Calculated properties

[DFT (r2SCAN)] SrCaF4 (I41/amd): closest Ca–F contact distance = 2.39 Å, closest Sr–F contact distance = 2.48 Å
[r²SCAN+U] MoMgLiF6 (No. 163): closest Li–F contact distance = 2.01 Å, closest Mg–F contact distance = 2.01 Å, closest Mo–F contact distance = 2.07 Å
[DFT (r2SCAN)] Lu2CuS2O14Te2 (No. 2): closest S–O contact distance = 1.46 Å, closest Te–O contact distance = 1.88 Å, closest Cu–O contact distance = 1.95 Å, closest Lu–O contact distance = 2.21 Å
[DFT (r2SCAN)] TlPtZrLi (No. 216): closest Li–Tl contact distance = 2.84 Å, closest Li–Zr contact distance = 2.84 Å, closest Zr–Pt contact distance = 2.84 Å